Relaxed structures from a DFT study of these cases, among others:
- the reaction 1/2 F2(g) → F(surface) on initially bare Si0.5Ge0.5(100), with buckled dimers (p(2×2)), after adsorbing 1.6 F per nm²
- the reaction F(g) → F(surface) on initially bare Si0.5Ge0.5(100), with buckled dimers (p(2×2)), after adsorbing 1.6 F per nm²
- the reaction HF(g) → F(surface) + 1/2 H2(g) on initially bare Si0.5Ge0.5(100), with buckled dimers (p(2×2)), after adsorbing 1.6 F per nm²
- the removal of one surface atom as SiF(g) on initially bare Si0.5Ge0.5(100), with buckled dimers (p(2×2)), after adsorbing 1.6 F per nm²
- the removal of one surface atom as Si(g) on bare Si0.5Ge0.5(100), with buckled dimers (p(2×2))
- the removal of one surface atom as Ge(g) on bare Si0.5Ge0.5(100), with buckled dimers (p(2×2))
- the reaction 1/2 F2(g) → F(surface) on initially bare Si0.5Ge0.5(100), with buckled dimers (p(2×2)), after adsorbing 3.3 F per nm²
- the reaction F(g) → F(surface) on initially bare Si0.5Ge0.5(100), with buckled dimers (p(2×2)), after adsorbing 3.3 F per nm²

They can include metastable forms and reference structures, such as a clean host or a free molecule. Learned potentials proposed many of the starting structures, and made any amorphous part.

The surface at one coverage (F20Ge28H16Si28), relaxed in r2SCAN+rVV10 with the first 32 atoms held:
92
Lattice="11.0667 0 0 0 11.0667 0 0 0 29" pbc="T T F"
H 3.598 0.842 2.015
H 9.121 0.841 2.005
H 4.704 1.916 2.021
H 10.257 1.954 2.036
H 0.807 3.582 2.037
H 6.372 3.599 2.016
H 1.93 4.685 2.029
H 7.483 4.721 2.046
H 9.133 6.326 2.044
H 3.584 6.371 2
H 4.724 7.489 2.036
H 10.237 7.505 2.044
H 0.831 9.102 2.049
H 6.342 9.119 2.042
H 1.928 10.234 2.016
H 7.467 10.225 2.018
Ge 2.767 0 2.959
Ge 8.3 0 2.959
Si 0 2.767 2.959
Ge 5.533 2.767 2.959
Ge 2.767 5.533 2.959
Si 8.3 5.533 2.959
Si 0 8.3 2.959
Si 5.533 8.3 2.959
Si 1.383 1.383 4.343
Ge 6.917 1.383 4.343
Si 4.15 4.15 4.343
Ge 9.683 4.15 4.343
Si 1.383 6.917 4.343
Si 6.917 6.917 4.343
Ge 4.15 9.683 4.343
Ge 9.683 9.683 4.343
Si 2.775 2.766 5.698
Ge 5.522 5.537 5.691
Si 11.064 5.58 5.666
Si 8.269 8.307 5.717
Si 5.544 11.045 5.701
Ge 8.321 2.746 5.786
Ge 2.717 8.32 5.773
Ge 0.058 11.031 5.753
Si 1.331 4.173 6.947
Ge 4.187 1.319 7.107
Si 9.76 1.333 7.093
Si 6.892 4.187 7.061
Ge 9.667 6.939 7.095
Ge 6.901 9.705 7.145
Ge 4.14 6.918 7.154
Si 1.394 9.684 7.252
Si 0.043 2.785 8.314
Ge 2.678 5.453 8.438
Si 8.264 5.503 8.399
Ge 5.622 2.784 8.509
Si 5.513 8.307 8.534
Si 2.779 0.015 8.592
Ge 8.353 0.059 8.556
Ge 11.045 8.264 8.643
Ge 9.389 3.804 9.644
Ge 1.845 1.973 9.706
Ge 3.707 3.654 9.675
Si 6.825 6.774 9.743
Ge 7.536 2 9.844
Si 4.062 9.577 9.886
Si 9.891 9.938 9.921
Ge 1.208 6.583 10.004
F 10.821 0.126 10.274
F 5.817 5.792 10.517
F 7.667 7.484 10.888
F 4.973 10.445 10.9
Ge 2.512 8.26 11.244
Ge 10.943 4.815 11.288
F 9.325 9.423 11.3
F 1.232 9.486 11.411
Ge 1.308 2.891 11.957
Si 3.468 3.88 12.011
Si 7.528 1.691 12.181
F 8.901 0.965 12.478
F 3.492 5.39 12.533
F 6.386 0.846 12.84
F 4.582 3.111 12.836
F 7.59 3.103 12.877
F 10.709 7.453 13.139
Si 10.187 5.966 13.221
F 8.624 5.995 13.364
Si 3.24 8.155 13.509
F 4.752 7.729 13.587
F 0.338 0.229 13.66
Si 0.534 1.767 13.889
F 3.115 9.612 14.089
F 10.255 2.391 14.416
F 2.387 7.196 14.415
F 10.797 5.318 14.519
F 1.617 1.956 15.014
